Calculated properties

| Crystal | Symmetry | Case | Theory | Remark | Result |
|---|---|---|---|---|---|
| Ti2Nb | I4/mmm | - | WC | - | density of states N(E) averaged over approximately EF ± 0.2 eV 1.678 states/eV per atom; mean carrier speed at the Fermi energy 2.741 10⁵ m/s |
| Bi2Sb2S3Te3 | R-3m | - | LDA | without LO-TO splitting | top zone-centre optical mode 238 cm⁻¹ |
| TiNiCuAl | F-43m | -1% biaxial strain in the (001) plane | r2SCAN+rVV10 | - | cell volume per atom 13 Å3/atom |
| TlCdFCl2 | P21/m | - | HSE06+BSE | - | binding energy E_bind of the lowest momentum-direct exciton 0.726 eV; refractive index at 589 nm including excitonic effects 2.094 |
| Y-Mo-Al compound Y2MoAl3 | R-3m | - | r2SCAN | - | enthalpy of formation -0.4 eV/atom |
| rubidium sodium niobium oxide (RbNa2NbO4) | I-42m | - | r2SCAN | - | K0 43 GPa |
| K2Rb2SeTe | R3m | - | PBEsol | - | Voigt–Reuss–Hill shear modulus 6.46 GPa; modulus of elasticity (Hill average) 16.91 GPa; maximum zone-centre phonon frequency ω_max of the modelled cell 109.9 cm⁻¹; energy of mixing ΔE_mix (reference states: Rb4SeTe and K4SeTe, both in space group R-3m) 7.137 meV atom⁻¹; ν_VRH 0.309; aggregate compressional wave velocity VP 2.829 km/s |
| Ga4N3P | Cm | - | r2SCAN | - | unit-cell edge length a 12.41 angstrom; unit-cell edge length b 3.352 angstrom; unit-cell edge length c 5.802 angstrom; mass per unit volume 5.460 g/cm³; average nearest-neighbour interatomic distance 2.010 angstrom; lattice parameter β (conventional cell) 117.6 degrees |
| In3GaS3Se3 | R3 | - | SOGGA | without LO-TO splitting | top zone-centre optical mode 287 cm⁻¹ |
| Pd2CuSn4 | R-3m | -0.8% biaxial strain in the (10-10) plane | PBEsol | - | frequency of the lowest Γ-point optical mode (negative values denote imaginary frequencies) 52.72 cm⁻¹ |
| Al2PSbO8 | Cmmm | - | AFQMC | - | energy of cohesion 5.367 eV/atom |
| Ni-Cu-Sn compound Ni2CuSn | I4/mmm | - | rev-vdW-DF2 | - | density of states N(E) averaged over approximately EF ± 0.2 eV 0.604 states/eV per atom; mean carrier speed at the Fermi energy 5.066 10⁵ m/s |